DFT results

ZnS (space group P3m1), S on Zn's site, site 1b at 1/3 2/3 0.13, in the growth that favours it most; r2SCAN with HSE06 band edges; formation energy in the +2 charge state with the Fermi level at the valence band maximum 1.27 eV; formation energy in the +1 charge state with the Fermi level at the valence band maximum 1.62 eV; formation energy in the 0 charge state with the Fermi level at the valence band maximum 2.38 eV; formation energy in the -1 charge state with the Fermi level at the valence band maximum 4.34 eV; formation energy in the -2 charge state with the Fermi level at the valence band maximum 6.35 eV
MgSO4 (space group Pnma), Li on Mg's site, in the growth that favours it most; r2SCAN with HSE06 band edges (remark: further charges may be stable); formation energy in the 0 charge state with the Fermi level at the valence band maximum 1.16 eV; formation energy in the -1 charge state with the Fermi level at the valence band maximum 3.01 eV